Computed values

tetragonal Sn$_2$CuBaGe (I4mm, no. 107) was studied in DFT-r2SCAN, where its mass density equals 6.841 g cm⁻³, its mean nearest-neighbor separation equals 2.784 Å, its lattice parameter a equals 4.808 Å, its c equals 10.73 Å, its average distance between each Sn atom and its closest neighbour equals 2.704 Å and its average distance between each Ge atom and its closest neighbour equals 2.483 Å.